| Compound | Space group | Method | Result |
|---|---|---|---|
| ScNi3C | Pm-3m | r²SCAN | minimum nickel–carbon bond distance d_min 1.92 angstrom; minimum scandium–nickel bond distance d_min 2.72 angstrom |
| C18H15NO5 | Cc | r2SCAN+rVV10 | mh* (∥ c) 26 m0 |
| Li4Co3V(PO4)4 | Pm | r2SCAN+U | n(Co 3d) per atom summed over filled states 7.2; VBM-referenced center of mass of the occupied Co 3d partial DOS -4.60 eV; n(V 3d) per atom summed over filled states 3.5; VBM-referenced center of mass of the occupied V 3d partial DOS -0.86 eV; n(P 3p) per atom summed over filled states 1.1; VBM-referenced center of mass of the occupied P 3p partial DOS -8.18 eV |
| Gd2MoO3(SeO3)3 | P-1 | r²SCAN | average Bader volume per Gd atom 14.2 Å3; average Bader volume per Mo atom 9.2 Å3; average Bader volume per Se atom 13.5 Å3; average Bader volume per O atom 13.8 Å3 |